Calculated properties

DFT-r2SCAN predicts that the PbU2O2 (101) surface (space group I4/mmm) has a surface energy of 0.98 J/m².
DFT-r2SCAN gives the KBa2PbTi2Nb2O12 (211) surface (space group P-4m2) (remark: perhaps lowered by a distortion) a surface energy of 1.08 J/m².
DFT-r2SCAN predicts that the Cs2RbGaOS2 (001) surface (space group P21/c) (remark: perhaps lowered by a distortion) has a surface energy of 0.24 J/m².
r2SCAN+rVV10 gives the (101) surface of PH4Br (space group P4/nmm) a surface energy of 0.34 J/m².
DFT-r2SCAN predicts that the (11-23) surface of CaBiF6 (space group R-3) has a surface energy of 0.23 J/m².
DFT-r2SCAN gives the D022 TaAl3 (110) surface a surface energy of 2.02 J/m².
DFT-PBEsol predicts that the (211) surface of Ru3OsSi4 (space group Im-3m) has a surface energy of 2.31 J/m².
DFT-r2SCAN gives the Y3Pt3InSb2 (011) surface (space group Imm2) a surface energy of 1.20 J/m².
DFT-r2SCAN predicts that the Ru3Ge4Sb3 (321) surface (space group Im-3m) has a surface energy of 0.99 J/m².
DFT-r2SCAN predicts that the SrFe2O4 (100) surface (space group P21) has a surface energy of 1.02 J/m².
DFT-r2SCAN predicts that the (10-10) surface of Be9O6N2 (space group P63/mmc) has a surface energy of 1.56 J/m².
DFT-r2SCAN gives the Sc2Tc3Ru (10-13) surface (space group P63/mmc) a surface energy of 2.36 J/m².
r2SCAN+rVV10 predicts that the CsK8Br (0001) surface (space group R3m) has a surface energy of 0.15 J/m².
r2SCAN+D4 predicts that the W2Si3As3S4 (10-13) surface (space group P-6) (remark: may be polar) has a surface energy of 0.94 J/m².
DFT-PBEsol predicts that the Cu3Al4Si4 (100) surface (space group Ibam) has a surface energy of 1.17 J/m².
r2SCAN+rVV10 predicts that the (012) surface of CsAu4 (space group Fmmm) (remark: perhaps lowered by a distortion) has a surface energy of 0.51 J/m².
DFT-PBEsol predicts that the (11-24) surface of V6ON5 (space group P-62m) has a surface energy of 3.52 J/m².
DFT-PBEsol gives the Li3NiIr5Zn (201) surface (space group Cm) (ISPIN = 1) a surface energy of 1.71 J/m².
DFT-r2SCAN predicts that the BaSr2(AsO4)2 (11-23) surface (space group R-3m) has a surface energy of 0.76 J/m².
DFT-r2SCAN gives the Ta3Cu (310) surface (space group Pm-3n) a surface energy of 2.66 J/m².
DFT-r2SCAN predicts that the ordered Mg0.5Zn0.5Cl2 (112) surface (space group I41cd) has a surface energy of 0.15 J/m².
r2SCAN+rVV10 gives the (211) surface of CaInSe2 (space group Fd-3m) a surface energy of 0.41 J/m².
DFT-r2SCAN gives the (11-1) surface of Th3SnO8 (space group P2/c) a surface energy of 1.19 J/m².
DFT-r2SCAN gives the Zr3GeO8 (110) surface (space group I-42m) a surface energy of 1.59 J/m².
DFT-r2SCAN predicts that the (0001) surface of CaLaSiI3 (space group P3m1) has a surface energy of 0.02 J/m².
r2SCAN+rVV10 predicts that the ordered SiTe0.5S1.5 (011) surface (space group C2) (remark: may be polar) has a surface energy of 0.72 J/m².
DFT-r2SCAN predicts that the (012) surface of LaSbO4 (space group P21/c) has a surface energy of 1.06 J/m².
r2SCAN+rVV10 predicts that the WBSe3 (0001) surface (space group R3m) has a surface energy of 0.17 J/m².
DFT-r2SCAN predicts that the BaRe2Si2 (110) surface (space group Fddd) (remark: perhaps lowered by a distortion) has a surface energy of 1.15 J/m².
DFT-r2SCAN gives the 4H-InN (21-30) surface (space group P63mc) a surface energy of 1.57 J/m².
DFT-r2SCAN gives the ScPtAl (001) surface (space group Pnma) a surface energy of 1.72 J/m².
DFT-r2SCAN predicts that the InO (213) surface (space group I4/mmm) has a surface energy of 0.88 J/m².